Simulation summary

r²SCAN predicts that SnLi$_{3}$ in #225 has an electron-phonon resistivity at 300 K of 14.4 micro-ohm cm.

r²SCAN predicts that Hf3GeO8 in P2 has a crystallographic density D$_{x}$ of 8.97 g/cm^3, an energy above the convex hull of competing phases of 70 meV per atom and a cohesive energy (E$_{coh}$) of 7.05 eV/atom.

at 0 K, r²SCAN gives CdOHBr in #186 a maximum clamped Pockels coefficient r^S of 8.31 pm/V, a maximum clamped electro-optic figure of merit n³r of 56.5 pm/V and a maximum ratio of clamped n³r to the dielectric constant in the field direction of 8.73 pm/V.

r²SCAN+rVV10 gives AgO in #66 a spectral width of the transparent region above the lowest plasmon frequency of 0.28 eV, a width of the photon-energy interval showing hyperbolic behaviour of 0.33 eV, a chroma C* of 19, a L* of 56, a CIELAB red–green component of -8 and a CIE 1976 colour parameter b* of -17.

HSE06 predicts that Li$_{6}$NHBr$_{2}$ in #225 has a computed E$_{g}$ of 3.72 eV.

r²SCAN+rVV10 predicts that AlBiSeCl$_{4}$ in #82 has a formation energy of -1.41 eV/atom.

r²SCAN+rVV10 gives LaNiSi in I41md a crystallographic density D$_{x}$ of 6.18 g/cm^3, an energy above the convex hull of competing phases of 28 meV per atom, a cohesive energy (E$_{coh}$) of 5.39 eV/atom and a DOS at E$_{F}$ of 0.80 per eV per atom.

r²SCAN predicts that CaLiGe in #62 has a crystallographic density D$_{x}$ of 3.08 g/cm^3, an energy above the convex hull of competing phases of 70 meV per atom, a cohesive energy (E$_{coh}$) of 3.04 eV/atom and a DOS at E$_{F}$ of 0.58 per eV per atom.

rev-vdW-DF2 gives Bi$_{2}$IBr in #12 an atomic volume of 38.3 Å³/atom.

Boltzmann equation in r²SCAN predicts that In$_{4}$BaP$_{4}$ in #164 (temperature: 300) has a κ$_{l}$,avg (300 K, phonon BTE, r2SCAN) of 9.91 W/mK and a proportion of κ$_{L}$ due to wave-like phonon tunnelling at room temperature (Boltzmann equation, r2SCAN) of 1 %.

r²SCAN predicts that CaLi$_{2}$Si in #225 has an atomic volume of 17.6 Å³/atom.

r²SCAN+rVV10 gives antiperovskite Li$_{3}$OBr a formation energy of -1.86 eV/atom.

r²SCAN+rVV10 gives ZnNa$_{2}$ in #62 a crystallographic density D$_{x}$ of 2.17 g/cm^3, an energy above the convex hull of competing phases of 134 meV per atom, a cohesive energy (E$_{coh}$) of 1.22 eV/atom and a DOS at E$_{F}$ of 0.40 per eV per atom.

HSE06 gives CPN$_{3}$ in #167 a computed E$_{g}$ of 1.16 eV.

Boltzmann equation in PET-MAD, on a structure that the potential relaxed and DFT didn't predicts that NaIO$_{3}$ in #62 (temperature: 300) has an isotropic average of the lattice thermal conductivity κ$_{l}$ at room temperature from MLP-based BTE calculations of 1.83 W/mK, a largest principal value of the lattice thermal conductivity tensor at room temperature (machine learning interatomic potential, phonon BTE) of 1.98 W/mK, a LTC in the most thermally resistive direction at room temperature from the phonon Boltzmann equation with MLIP force constants of 1.75 W/mK, a κ$_{L}$ anisotropy (max/min) at room temperature from the phonon BTE with an ML potential of 1.13, a κ$_{L}$,avg (300 K, isotopically pure, BTE, MLIP) of 1.84 W/mK and an average phonon broadening relative to mode frequency at room temperature from the BTE with a machine-learning force field of 3.5 %.

r²SCAN predicts that TaAgO$_{3}$ in #167 has a bulk elastic modulus of 182 GPa.